First-principles data

Calculations on LiIrSn2O6 [R3] (on the lattice of LiIrPb2O6) with AM05 yield a DOS near E_F (about ±0.2 eV) of 0.467 states/eV per atom.
With TM, we obtain for CrAu3 [Pm-3m] (-2% biaxial strain in the (001) plane) a DOS near E_F (about ±0.2 eV) of 0.416 states/eV per atom, an average Fermi velocity of 5.434 10⁵ m/s, a spin polarisation near the Fermi level of 5.35 % and a largest on-site spin moment of 3.779 μB.